the gas-phase protolysis Sc(Me-amd)Cp2 + HCl → ScCp2Cl + HMe-amd, HMe-amd: N,N'-dimethylacetamidine, Me-amd: N,N'-dimethylacetamidinate | ωB97M-V//ωB97X-D3(BJ) | Eckart tunnelling correction κ for the highest-energy TS at 100 °C: 1 | Eckart tunnelling correction κ for the highest-energy TS at 200 °C: 1 | Eckart tunnelling correction κ for the highest-energy TS at 300 °C: 1 | Eckart tunnelling correction κ for the highest-energy TS at 400 °C: 1
homogeneous gas-phase protolytic reaction between WOCl3I and HI producing WOCl2I2 and HCl | ωB97M-V//ωB97X-D3(BJ) | Eckart tunnelling correction κ for the highest-energy TS at 100 °C: 1.1 | Eckart tunnelling correction κ for the highest-energy TS at 200 °C: 1.1 | Eckart tunnelling correction κ for the highest-energy TS at 300 °C: 1 | Eckart tunnelling correction κ for the highest-energy TS at 400 °C: 1
gas-phase reaction between RuOF4 and HBr yielding the addition product Ru(OH)BrF4 | ωB97M-V//ωB97X-D3(BJ) (remark: spin-contaminated) | κ_Eckart at 100 °C for the highest TS on the triplet path: 2 | κ_Eckart at 200 °C for the highest TS on the triplet path: 1.5 | κ_Eckart at 300 °C for the highest TS on the triplet path: 1.3 | κ_Eckart at 400 °C for the highest TS on the triplet path: 1.2
gas-phase reaction Hf(CH3O)3Cp + SiH(OSiH3)3 → Hf(Si(OSiH3)3)(CH3O)3 + CpH, second reactant: a molecular model of a hydride; surface modeled: silica | ωB97M-V//ωB97X-D3(BJ) (remark: another of the model's groups binds in the highest saddle, which may lie too low) | Eckart tunnelling correction κ for the highest-energy TS at 100 °C: 1 | Eckart tunnelling correction κ for the highest-energy TS at 200 °C: 1 | Eckart tunnelling correction κ for the highest-energy TS at 300 °C: 1 | Eckart tunnelling correction κ for the highest-energy TS at 400 °C: 1
vapor-phase ligand metathesis of SiH2Br2 with BH3 giving SiH3Br and BH2Br | ωB97M-V//ωB97X-D3(BJ) | Eckart tunnelling correction κ for the highest-energy TS at 100 °C: 1 | Eckart tunnelling correction κ for the highest-energy TS at 200 °C: 1 | Eckart tunnelling correction κ for the highest-energy TS at 300 °C: 1 | Eckart tunnelling correction κ for the highest-energy TS at 400 °C: 1
insertion reaction SiH(CH3)3 + SiCl2 → CH3SiH(CH3)SiCl2CH3 in the gas phase | ωB97M-V//ωB97X-D3(BJ) | Eckart tunnelling correction κ for the highest-energy TS at 100 °C: 1.1 | Eckart tunnelling correction κ for the highest-energy TS at 200 °C: 1.1 | Eckart tunnelling correction κ for the highest-energy TS at 300 °C: 1 | Eckart tunnelling correction κ for the highest-energy TS at 400 °C: 1
gas-phase ligand exchange Pt(CH3)2(1,5-cyclooctadiene) + SiH2Cl2 → PtH(CH3)(1,5-cyclooctadiene) + SiHCl2CH3, cod: 1,5-cyclooctadiene | ωB97M-V//ωB97X-D3(BJ) | Eckart tunnelling correction κ for the highest-energy TS at 100 °C: 1 | Eckart tunnelling correction κ for the highest-energy TS at 200 °C: 1 | Eckart tunnelling correction κ for the highest-energy TS at 300 °C: 1 | Eckart tunnelling correction κ for the highest-energy TS at 400 °C: 1
the gas-phase addition OsO4 + HI → OsO3(OH)I | ωB97M-V//ωB97X-D3(BJ) | Eckart tunnelling correction κ for the highest-energy TS at 100 °C: 2.8 | Eckart tunnelling correction κ for the highest-energy TS at 200 °C: 1.8 | Eckart tunnelling correction κ for the highest-energy TS at 300 °C: 1.5 | Eckart tunnelling correction κ for the highest-energy TS at 400 °C: 1.3
the gas-phase abstraction CuI + SiCl3 → Cu + SiCl3I | ωB97M-V//ωB97X-D3(BJ) | Eckart tunnelling correction κ for the highest-energy TS at 100 °C: 1 | Eckart tunnelling correction κ for the highest-energy TS at 200 °C: 1 | Eckart tunnelling correction κ for the highest-energy TS at 300 °C: 1 | Eckart tunnelling correction κ for the highest-energy TS at 400 °C: 1
the gas-phase protolysis SiCl3NH2 + NH3 → SiCl2(NH2)2 + HCl | ωB97M-V//ωB97X-D3(BJ) | Eckart tunnelling correction κ for the highest-energy TS at 100 °C: 1 | Eckart tunnelling correction κ for the highest-energy TS at 200 °C: 1 | Eckart tunnelling correction κ for the highest-energy TS at 300 °C: 1 | Eckart tunnelling correction κ for the highest-energy TS at 400 °C: 1
gas-phase reaction Ru(C2H5)(C5H5)(CO)2 + CH3CH2OH → Ru(CH3CH2O)(C2H5)(CO)2 + C5H6 | ωB97M-V//ωB97X-D3(BJ) | Eckart tunnelling correction κ for the highest-energy TS at 100 °C: 1 | Eckart tunnelling correction κ for the highest-energy TS at 200 °C: 1 | Eckart tunnelling correction κ for the highest-energy TS at 300 °C: 1 | Eckart tunnelling correction κ for the highest-energy TS at 400 °C: 1